Calculated properties

compound	symmetry	system	theory	remark	result
hafnium(III) nitride	No. 225	Os-on-Hf substitution (Os_Hf), rich limits set by the pure elements or spontaneous vacancies, ignoring other compounds	PBEsol on r2SCAN geometries	not checked against measurements	solution energy of Os under Hf-rich conditions, relative to bulk Os 5.72 eV; solution energy of Os under N-rich conditions, relative to bulk Os 3.82 eV
single interstitial Ir atom in a-Zn2SiO4	-	Fermi level at mid-gap	DD-PBE0 on r2SCAN geometries	not checked against measurements; a learned potential made the glass	preferred charge state 2 e
wurtzite AlN alloyed with Zn and Hf at 16.7% and 16.7% of the cation sites, respectively	-	(0001) film at +3% biaxial strain, one quasi-random Al32Zn8Hf8N48 cell, uniform polarization reversal through the layered hexagonal structure	PBEsol	the same calculation in r2SCAN+rVV10 missed its lab check; real films switch at far lower fields	intrinsic switching field from the maximum slope of the energy path, forward 13.7 MV/cm; theoretical intrinsic coercivity from the steepest slope of the polarization-reversal path, backward 13.3 MV/cm
amorphous SiO2 on amorphous InGaZnO4 (model 2)	-	O atom (bonded to 2 Ga at 1.83 to 1.85 Å and 1 Zn at 2.11 Å; 2.6 Å from the defect's centre; 3.2 Å into the amorphous InGaZnO4 from the interface) at an O vacancy with 2 N in place of 2 O beside it (charge +6; 4.0 Å into the amorphous InGaZnO4 from the interface) in a stack	HSE06 ΔSCF	atoms' shifts narrowly missed their lab check; one small model of the interface; includes a wider rearrangement of the stack; an unsure alignment; atoms move off their sites; the defect has rebonded away from its first site	oxygen 1s binding energy minus its average over the interior of the amorphous InGaZnO4 lacking the defect 1.65 eV
gaseous Ru(Me-amd)2	-	name: bis(N,N'-dimethylacetamidinato)ruthenium	G0W0@ωB97X-D3(BJ)//ωB97X-D3(BJ)	not checked against measurements	ionization energy of occupied level 31, counted from the highest, degenerate levels grouped 26.2 eV; ionization energy of occupied level 32, counted from the highest, degenerate levels grouped 28.8 eV
HCOO adsorbed on the Ru(0001) surface precovered with 11.8 × 10^14 F atoms/cm²	-	1.02 nm² cell	r2SCAN+rVV10//rev-vdW-DF2	the same calculation in rev-vdW-DF2 missed its lab check on clean surfaces	energy of formation from H2O(g), CH4(g) and H2(g) 1.68 eV; weakening of adsorption relative to the clean surface (positive if weaker) 0.95 eV
Ta_Al substitution at the CSL Σ5 (310)[001] symmetric tilt boundary in θ CuAl2	-	substituting for Al 1.6 Å from the boundary plane, one solute atom per 0.91 nm²	r²SCAN	not checked against measurements	solute binding energy relative to a substitutional site in bulk CuAl2, negative if bound 0.08 eV
hafnium metal	No. 194	in tension along [10-10], other stresses relaxed	r²SCAN	-	ρv² of the slowest elastic wave at 5% elongation 40.6 GPa